First-principles data

hydroxylated α-cristobalite SiO2(101) (single silanols, 4.9 OH/nm²), band of the O-H stretch of weakly hydrogen-bonded OH bonded to Si (the higher in wavenumber of 2 such; 2 modes per cell) at the reacting site before the step Mo(CO)6 → Mo(CO)5* + CO, cell area 1.6 nm² by PBEsol (remark: not checked against measurements; rough, from few k-points) → IR intensity per cell summed over both in-plane directions 810 km/mol
the aqueous cleavage of the Si-Ge bond of SiH(GeH3)2-GeH3 (a cluster model of SiGe) by HF2⁻ with NH4⁺, 3 further explicit waters, etchant at 1 mol/L, its parts already together, associative path by r2SCAN-D4/SMD//B3LYP-D4 (remark: this method missed its lab check) → free energy of the pre-reaction complex with respect to the isolated reactants at 25 °C 25.1 kJ mol⁻¹, G(TS1) − ΣG(isolated reactants) at 25 °C (Si–F bond formation and 2 H transfers) 72.4 kJ mol⁻¹, ΔG(INT1, adduct) at 25 °C relative to separated reactants 64.6 kJ mol⁻¹, Gibbs free energy of the second intermediate (bond cleaved, new group on the central atom) relative to the separated reactants at 25 °C 98.2 kJ mol⁻¹, Gibbs free energy change at 25 °C from the isolated reactants to the third transition state (transfer of hydrogen) 91.5 kJ mol⁻¹, product-complex free energy at 25 °C, referenced to the free reactants -19.3 kJ mol⁻¹